compound; space group; method; shear modulus [GPa]; Young's modulus [GPa]
Cr3Re2C4; R3m; GGA-PBEsol; 262; 639